With DD-PBE0 on HSE06 geometries, we obtain for a Fe-for-Ge substitution in rutile GeO2 (charge +1, spin 3/2, about D2h symmetry, nucleus: Ge with 6 O at 1.87 to 1.97 Å, 3.47 Å from the atom with the most spin, mean of 4 alike) (remark: the sign means little, as η is near 1) a CQ(⁷³Ge) of -22.6 MHz.